DFT results

- TiMnSe4 in C2/m: r2SCAN meta-GGA density of states within about 0.2 eV of the Fermi energy 0.270 states/eV per atom, spin polarization ratio near the Fermi energy 66.79 %, maximum local spin moment 3.363 μB
- Cu7Si2 in P-3m1: HSE06 hybrid DFT density of states within about 0.2 eV of the Fermi energy 0.182 states/eV per atom